DFT results

When rock-salt lutetium nitride (under biaxial strain of -0.8% in the (001) plane) is calculated with GGA-PBEsol, the lowest optical phonon at the zone centre (negative if imaginary) is 187.5 cm⁻¹. When Hf3SnO8 (space group P-4m2) is calculated with GGA-PBE, the energy of formation is -2.92 eV/atom.